DFT results

Mg2ScWO6 (space group R3) | mBEEF (remark: doubtful: it includes the strain energy of another functional's geometry) | energy of formation -2.84 eV per atom
orthorhombic Mg₂Hg₃SeSTe₃ (space group C222₁, No. 20) | DFT-r2SCAN | theoretical smallest direct gap 0.624 eV
CuInBr4 (space group C2/m), +2.4% biaxial strain in the (100) plane | rev-vdW-DF2 | theoretical smallest direct gap 0.329 eV
monoclinic Ge₃PbC₄ (space group Pm, No. 6) | DFT-HSE06 | theoretical band gap 0.00 eV